Task: estimate the ωB97X-D3(BJ) result for gaseous [LiI]2 (name: lithium iodide dimer).
Answer: Li-Li distance 2.740 Å and shortest Li-I distance 2.528 Å